Q: What does r2SCAN+rVV10 with HSE06 band edges give for the 4H SiC(10-10)/MgRh2O4(111) [Fd-3m] heterojunction?
A: The VBO (SiC − MgRh2O4) is 1.13 eV and the CBO (SiC − MgRh2O4) is 1.15 eV.

Q: What does r2SCAN+rVV10 give for the YAg(100) [Pm-3m]/Ti5Al2C3(0001) [R-3m] interface, lattice match 2?
A: The interface separation energy is 3.18 J/m2, the closest atomic contact across the interface is 2.70 Å and the work function difference (YAg minus Ti5Al2C3) is -0.733 eV.